Calculated properties

At the r2SCAN+SOC level, Cu2Ag7 (C2/m) (remark: doubtful) shows a density of states within about 0.4 eV of the Fermi level of 0.250 states/eV per atom.

According to r²SCAN, Cu7Ir (Fm-3m) has a density of states within about 0.4 eV of the Fermi level of 0.481 states/eV per atom.

At the r²SCAN level, GaNi4Zr2Sb (P-3m1) shows a density of states within about 0.4 eV of the Fermi level of 0.504 states/eV per atom.

According to r2SCAN+SOC, ordered Y3GeSe1.5S0.5 (P-1) has a density of states within about 0.4 eV of the Fermi level of 0.278 states/eV per atom.